Computed values

DFT-r2SCAN run on hexagonal scandium copper silicide (ScCuSi) (space group No. 189) finished: absolute value of eQV_zz/h at the copper nucleus = 2.28 MHz, frequency of the uppermost Cu NQR line = 1.14 MHz
r2SCAN+rVV10 run on monoclinic SnY4Te2Se (space group No. 10) finished: DOS(EF) = 0.37 per eV per atom
DFT-r2SCAN run on La2Co4Ge3P (space group P4mm) finished: elastic constant C11 = 219 GPa, elastic constant C12 = 56.8 GPa, elastic constant C13 = 79.4 GPa, elastic constant C33 = 135 GPa, elastic constant C44 = 76.5 GPa, elastic constant C66 = 63.5 GPa
r2SCAN shifted to the HSE06 gap run on Sc3SbO7 (space group C2221) finished: index of refraction along a at a wavelength of 589 nm = 2.03, RI at 589 nm (along b) = 2.04, index of refraction along c at a wavelength of 589 nm = 2.02